DFT results

P at the W(001)/TiN(001) coincidence interface, one solute per 0.80 nm² of interface, lattice-matched at 8:9 surface cells with a 45° twist, mismatch strain of -0.2% and -0.2% taken up by TiN | RPBE (remark: the same calculation in r2SCAN missed its lab check; an idealized interface, with no sites tried inside the TiN) | Rice-Wang change in the work of separation per solute atom (negative if embrittling) (solute on the TiN fracture surface) 1.76 eV
Mo on a Ni site at the Σ5 (310)[001] symmetric tilt grain boundary of CaF2-type NiSi2, Γ = 1/0.92 atoms/nm² | RPBE (remark: not checked against measurements; may depend strongly on the coverage; the fracture surfaces are metastable; the cut leaves faces that lie above the crystal's plain ones) | Rice-Wang change in the work of separation per solute atom (negative if embrittling) (solute left where the cleavage finds it) 0.51 eV